the aqueous cleavage of the Si-O bond of Si(CH2SiH3)(OH)2-OSiH3 (a cluster model of a low-k film or a silane's monolayer) by water (helped by H3PO4) (3 further explicit waters, etchant at 1 mol/L, associative path) was studied in ωB97M-V/C-PCM//B3LYP-D4 (remark: this method missed its lab check), where its ΔG‡(25 °C, largest rise from reactants or any earlier minimum) equals 103.4 kJ/mol and its decadic logarithm of the Eyring–Polanyi rate per bond in s⁻¹ at 25 °C with etchant at 1 mol dm⁻³ equals -5.3.
F at the O position neighboring Zn at the Al position (F_O–Zn_Al) in alpha-Al2O3 (charge +1, spin 1/2, about C1 symmetry, nucleus: Al with 6 O at 1.83 to 1.99 Å, 1.91 Å from the atom with the most spin) was studied in DD-PBE0 on HSE06 geometries (remark: the isotropic part lacks core polarization), where its isotropic component of the aluminum-27 hyperfine interaction equals -22.1 MHz and its ²⁷Al dipolar hyperfine coupling b (A_∥ = a_iso + 2b) equals 1.02 MHz.
An O atom (bonded to 2 In and 1 Ga at 1.84 to 2.14 Å) in non-crystalline In-Ga oxide of metal composition In:Ga = 3:1 (pristine, quenched model 6) was studied in HSE06 on r²SCAN geometries (remark: such values missed their lab check; a learned potential made the glass), where its nuclear quadrupole coupling constant C_Q of ¹⁷O equals 4.83 MHz.
Within HSE06-D3(BJ)//r²SCAN+rVV10, the reaction S-H* + ZnEt2 → S-ZnEt* + C2H6 (first ligand exchange) on 2×1-reconstructed Ge(100) with SH and H sharing each dimer and no alternation of the SH side along the row (periodic surface cell, 1.28 nm²) (remark: not checked against measurements) is found to have an E_ads of the unreacted molecule (negative = bound) of -0.73 eV, an energy change on going from the separated reactants to the separated products of -1.89 eV, a reaction energy ΔE, separated reactants → separated products, at the most favorable site found of -2.00 eV, an energy of reaction from isolated reactants to adsorbed products, before any product desorbs of -2.14 eV and a desorption energy E_des (gaseous product) of 0.26 eV.
Within DLPNO-CCSD(T)/CBS//B3LYP-D4 plus ωB97M-V/SMD solvation, the aqueous cleavage of the Si-O bond of Si(CH3)2-O in the ring Si(CH3)2O(SiH2O) (a cluster model of a low-k organosilicate) by water (microsolvated by 3 additional waters, in pure water, associative channel) (remark: this method missed its lab check; the change with temperature is unreliable) is found to have a lg(k/s⁻¹) per bond from Eyring theory in pure H2O at 80 °C of 2.7 and a lg(k/s⁻¹) per bond from Eyring theory in pure H2O at 160 °C of 3.1.
Mg_6 adsorbed on C54-phase TiSi2(001), clean surface (before reaction with the surface) was studied in r²SCAN+rVV10 (remark: this method missed its lab check; a larger cell may hold a lower, longer shape; rests on an intact structure that is metastable against reacting with the surface; the thin slab distorts; the surface is metastable, as it has a lower form), where its energy change on going from the flat-lying to the heaped or upright form equals 0.73 eV.
Within HSE06 hybrid DFT, S at the O position neighboring Ti at the Hf position (S_O–Ti_Hf) in baddeleyite-type HfO2 (lowest formation energy configuration for each q) (remark: its two charges lie on unlike sites or axes; not checked against measurements) is found to have a (0/-1) charge transition level above the VBM of 3.84 eV, a pressure coefficient of ε(0/-1) − E_V of -26 meV/GPa and a rate of change with pressure of E_C − E_T for the (0/-1) level of 27 meV/GPa.
Within r2SCAN meta-GGA, B at the Si position neighboring an O antisite on the N site (B_Si–O_N) in Si2N2O (space group Cmc21, #36) (charge 0, C1 symmetry, local vibrational mode: the highest of 2, mainly a stretch of O-B) (remark: its lab check passed, but had no case like this; may lie within the host's longitudinal optical band) is found to have a wave number within the harmonic approximation of 1235 1/cm and an ω_harm (defect B: ¹¹B → ¹⁰B) of 1265 1/cm.